Cs3Au2Br [P4/mmm], (110) surface, 5.9 Å film
functional: HSE06
ionisation energy: 4.13 eV

ZrInSeS [#160]
functional: r²SCAN+SOC
ΔEf: -1.22 eV/atom

MnFeSi2 [#123], substitutional Ru on the Fe site (Ru_Fe), 1-in-8 replacement
functional: r²SCAN+rVV10
substitution energy E_sub: -0.44 eV

Ba3AuAg3(001) slab [#12], 15.9 Å thick film
functional: r²SCAN+SOC
near-Fermi-level density of states (DOS, window half-width ≈ 0.2 eV): 0.582 states/eV per atom